Simulation summary

When layered LiNbO2 is calculated with HSE06, the computed band gap is 2.40 eV.
When tetragonal KCrF3 is calculated with r²SCAN+U, the energy of formation is -2.87 eV per atom.